DFT results

CdPtNiZn (I-4m2)
functional: PET-OMat-S (machine-learned potential)
lowest optical phonon frequency at Γ (imaginary shown as negative): 125.6 cm⁻¹

Ga2PbBr6 (R3), biaxial ε∥ = -3%, (0001) plane
functional: r2SCAN+D3(BJ)
remark: without LO-TO splitting
highest Γ-point phonon frequency: 314 cm⁻¹

MnAu2Ga (Fm-3m), [110] axis strained uniaxially by +2.4%
functional: HSE06
cell volume per atom: 16.9 A^3/atom

Cu2Zn3 (R-3m), in the unit cell of Pd2Zn3
functional: HISS
density of states within about 0.2 eV of the Fermi energy: 0.194 states/eV per atom

TaNbCTe2 (C2/m)
functional: r2SCAN+D3(BJ)
remark: without LO-TO splitting
highest Γ-point phonon frequency: 583 cm⁻¹

L12 LaPb3 (Pm-3m)
functional: r2SCAN
density of states within about 0.4 eV of the Fermi energy: 0.564 states/eV per atom
Voigt–Reuss–Hill shear modulus: 23.53 GPa
E_Hill: 61.40 GPa
elastic stiffness c11: 74.76 GPa
elastic stiffness c12: 41.31 GPa
elastic stiffness c44: 29.57 GPa

TaWNb2C4 (Pmm2)
functional: r2SCAN
electron-phonon coupling constant λ: 1.100
electronic mean free path at room temperature: 1.925 nm

CdGaSbTe (R3m), biaxial ε∥ = +0.75%, (0001) plane
functional: B3PW91
cell volume per atom: 32.5 A^3/atom

SrCaMg4Ga2Sn2 (Amm2)
functional: PET-MAD-S 1.6 (machine-learned potential)
remark: without LO-TO splitting
highest Γ-point phonon frequency: 263 cm⁻¹

Zr2PdNiCu2In2 (P-4m2)
functional: r2SCAN
electrical resistivity at 300 K: 30.3 μΩ·cm

CaBa2Br6 (R-3m)
functional: PBE0
calculated minimum direct band gap: 6.037 eV

Ti3MgC (Pm-3m), in the unit cell of Ti3AlC
functional: LDA
lowest optical phonon frequency at Γ (imaginary shown as negative): 223.1 cm⁻¹

Mg2AsN3 (Cmc21), on the lattice of Mg2SbN3
functional: G0W0+BSE
refractive index n at 589 nm with electron-hole interaction: 2.279

PbSiN2 (I-42d)
functional: PET-MAD-S 1.6 (machine-learned potential)
formation energy: -0.45 eV/atom

NbS2F2 (P-1), under 2 GPa pressure
functional: r2SCAN+D3(BJ)
calculated E_gap: 1.76 eV

MoWAl4 (Cmmm)
functional: optB86b-vdW
cell volume per atom: 15.3 A^3/atom